Simulation summary

When Zn₂CdMg₂S₅(100) in No. 119 (film thickness 5.9 Å) is calculated with HSEsol, the calculated band-gap energy is 3.32 eV.
We ran r2SCAN+rVV10 on a 2D form of ZrIn₂Se₃ in No. 11 (number of layers: 1) and found that its calculated band-gap energy is 0.34 eV.
We ran HSE06 on Cd₄SSeTe₂ in No. 38 and found that its calculated band-gap energy is 1.38 eV.
When In₃Sc₂N₅(11-20) in No. 160 (film thickness 7.0 Å) is calculated with HSE06, the calculated band-gap energy is 1.87 eV.
When CsRbMgMnF6 in Pmmm is calculated with r²SCAN, the calculated band-gap energy is 3.55 eV.
When a 2D form of FeGeOSe in No. 29 (N = 2 layers) is calculated with HSEsol (remark: not the ground state; doubtful: the cells may differ in a second way, such as a distortion that only some of them made, so their differences needn't come from the stated change), the calculated band-gap energy is 1.27 eV.
When MoMnFeGa in F-43m is calculated with PBEsol+DMFT, the calculated band-gap energy is 0.00 eV.
When RhIr(100) in No. 59 (film thickness 12.1 Å) is calculated with HSE06, the calculated band-gap energy is 0.00 eV.
When NbY₄N₅ in No. 79 is calculated with TASK, the calculated band-gap energy is 0.00 eV.
We ran HSE06 on Cu₅Pt₄Co in No. 2 and found that its calculated band-gap energy is 0.00 eV.
When Ni₂Hf₃Si₃Ge in No. 8 is calculated with HSE06, the calculated band-gap energy is 0.00 eV.
When the (110) surface of Sc4PdGa3 in P4/mmm (7.0 Å film) is calculated with HSE12, the calculated band-gap energy is 0.00 eV.
We ran r2SCAN+SOC on AlNiRh₂(110) in No. 225 (film thickness 4.2 Å) and found that its calculated band-gap energy is 0.00 eV.
We ran HSE06 on AlRu₄Ta₂Ti(11-20) in No. 166 (film thickness 8.7 Å) and found that its calculated band-gap energy is 0.00 eV.
When Al₃InSb₄(010) in No. 8 (film thickness 8.9 Å) is calculated with LDA, the calculated band-gap energy is 0.83 eV.
We ran HSE06 on the (11-20) surface of YbPt2B in P6222 (6.2 Å film) and found that its calculated band-gap energy is 0.00 eV.
We ran r²SCAN on a thin film exposing the (001) face of CuNi (t_film ≈ 8 Å, surface ∥ parent {10-11}_hex) and found that its calculated band-gap energy is 0.00 eV.
When GaTi₃(111) in No. 221 (film thickness 13.7 Å) is calculated with WC, the calculated band-gap energy is 0.00 eV.
We ran PBEsol on KCsO₈Br₂ in No. 166 and found that its calculated band-gap energy is 3.28 eV.
We ran HSE06 on AlCo₂Nb₂ in No. 12 and found that its calculated band-gap energy is 0.00 eV.
When Ag₂PtBa₄(110) in No. 12 (film thickness 13.5 Å) is calculated with HSE12s, the calculated band-gap energy is 0.00 eV.
When Al₂Au₂Sr(100) in No. 139 (film thickness 8.6 Å) is calculated with rev-vdW-DF2, the calculated band-gap energy is 0.00 eV.
When AgRhMg₆(100) in No. 139 (film thickness 11.4 Å) is calculated with r2SCAN+SOC, the calculated band-gap energy is 0.00 eV.
We ran HSEsol on marcasite-type osmium ditelluride(010) (film thickness 6.4 Å) and found that its calculated band-gap energy is 0.51 eV.